RPBE ΔSCF on r²SCAN+rVV10 geometries predicts that a C atom (bonded to H, 2 C and Ru; one of 5 alike) of intact adsorbed RuCpEt(CO)2 on bare (0001)-oriented ruthenium surface (0.99 nm⁻² coverage) (remark: not checked against measurements; at best metastable, as a reacted form is lower) has a core-level C 1s binding-energy shift (relative to C bonded to H, 2 C and Ru in gaseous RuCpEt(CO)2, after adding the adsorbate-free surface's work function) of -1.30 eV.
LAK on r²SCAN geometries predicts that a Ga atom (bonded to 4 O; 3.36 Å from the defect) at an O vacancy (charge +2; the missing O was bonded to 1 In, 1 Ga and 2 Zn; nearest metals Zn at 2.1 Å, Zn at 2.2 Å, Ga at 2.2 Å, In at 2.3 Å and Ga at 2.9 Å) in non-crystalline InGaZnO₄ formed by cooling at 3 kelvin per picosecond (remark: such values missed their lab check; a learned potential made the glass) has a quadrupole coupling C_Q of ⁷¹Ga of -21.4 MHz.
RPBE//rev-vdW-DF2 gives Ni(acac)2 adsorbed on Al/Ni-terminated NiAl(110) precovered with 21.9 Ni per nm² (1.64 nm² cell, acac: acetylacetonate) (remark: the same calculation in rev-vdW-DF2 missed its lab check on clean surfaces; the program warned about an electronic state) an adsorption energy (negative if bound) of -0.34 eV.
r²SCAN gives a Ga atom (bonded to 4 O; 4.00 Å from the defect) at an O vacancy holding one H (charge +1; as H on metal; the missing O was bonded to 1 Ga and 2 Zn; nearest metals Ga at 1.9 Å, Zn at 2.0 Å, Zn at 2.6 Å, Zn at 2.8 Å and Zn at 2.9 Å) in amorphous ternary oxide containing gallium and zinc in a mole ratio of 1 to 5 (remark: not checked against measurements; a learned potential made the glass; includes a lasting rearrangement of the glass; without the cell's charged background, about 0.2 eV higher per unit of positive charge; with the core hole its sign may differ) an initial-state Ga 1s binding-energy shift (relative to its element's mean in the defect-free film) of -0.25 eV and an initial-state Ga 1s binding-energy shift (relative to the same atom without the defect) of -0.01 eV.
r²SCAN+rVV10 gives the reaction Mo(CO)6 → MoC6O6(NH2)* (in which the surface's Si-N bond parts, with what it took from the surface in brackets) at a full inhibitor layer of hexafluoroacetylacetone (enol) (bound by Hhfac + NH2* → C5HO2F6* + NH3; 1.7 per nm²) on amorphous Si₃N₄ with surface densities of 4.3 NH₂ and 4.3 NH per nm² (simulation cell cross-section 1.16 nm²) (remark: not checked against measurements; its edge-sharing tetrahedra may be unusually reactive; one patch of a glass that a learned potential made; the slab has a lower form) a transition-state energy (relative to the separated reactants) of 1.21 eV, an activation barrier (from the adsorbed state) of 1.74 eV, a shift of the transition-state energy by the inhibitor (inhibited less uninhibited surface, each at its best site) of 0.21 eV and a reaction energy (from the separated reactants to the adsorbed products) of -0.12 eV.
rev-vdW-DF2 predicts that the band of the bend of OH bonded to Hf and Si (one mode per cell) at the reacting site after the step Hf-O-H* + HfCl4 → Hf-O-HfCl3* + HCl (earlier: HfCl4 binds at O-H and loses Cl as HCl, then H2O replaces the grafted group's Cl with OH, releasing HCl (three times)) on α-cristobalite SiO₂(101) surface with 4.9 single silanol groups per nm² (supercell cross-section 1.6 nm²) (remark: not checked against measurements; the product may have lower forms) has an infrared intensity (per cell, field normal to the surface) of 110 km/mol.
rev-vdW-DF2//r²SCAN+rVV10 gives Mo(CO)₆ on (2×1) Si₀.₅Ge₀.₅(100) with the dimer dangling bonds saturated by chlorine, one Cl per dimer atom (adsorbed as the whole molecule, 0.82 per square nanometre) (remark: not checked against measurements; one random arrangement of the alloy) an adsorption energy (negative if bound) of -0.31 eV.
r²SCAN+rVV10 predicts that a 4-layer stack of InSe in AbbA CaaC AccA CaaC stacking (stacking order: bottom → top, anions: uppercase) has a spacing between the facing atomic planes of layers 1 and 2 (from the bottom) of 3.121 Å, a spacing between the facing atomic planes of layers 2 and 3 (from the bottom) of 3.163 Å and a spacing between the facing atomic planes of layers 3 and 4 (from the bottom) of 3.169 Å.
PBEsol on HSE06 geometries predicts that the (V_C–Hᵢ) defect complex in carbon (C) (Fd3̄m, no. 227) (charge 0, spin 3/2, about C3v symmetry, nucleus: C with 4 C at 1.54 Å, 2.52 Å from the atom with the most spin, mean of 3 alike, the lower in isotropic coupling's size of 2 such) (remark: a state with opposed spins is lower; not HSE06's ground state) has an isotropic ¹³C hyperfine coupling a of 3.26 MHz, an axial ¹³C hyperfine coupling b (A∥ = a + 2b) of -0.35 MHz and a net spin on the atom (in its Voronoi cell) of 0.014 electrons.
r²SCAN gives an In atom (bonded to 6 O; 3.75 Å from the defect) at an O vacancy (charge 0; the missing O was bonded to 2 In and 2 Zn; nearest metals In at 1.3 Å, In at 1.8 Å, Zn at 2.3 Å, Zn at 2.7 Å and Ga at 3.5 Å) in amorphous mixed oxide of indium, gallium and zinc in the atomic proportions 2:1:1 (remark: not checked against measurements; a learned potential made the glass; includes a lasting rearrangement of the glass; with the core hole its sign may differ) an initial-state In 1s binding-energy shift (relative to its element's mean in the defect-free film) of -0.33 eV and an initial-state In 1s binding-energy shift (relative to the same atom without the defect) of -0.08 eV.
ωB97X-D3(BJ) gives gaseous SnH3(CF3)⁻ (doublet, anion of: trihydrido(trifluoromethyl)tin) a highest Hirshfeld spin population on one H atom of 0.20 and a Hirshfeld spin population on the trifluoromethyl ligand of 0.24.
PBE0-D3(BJ) predicts that gaseous IrHF2 has an energy of the broken-symmetry singlet relative to the triplet of 29.2 kJ/mol.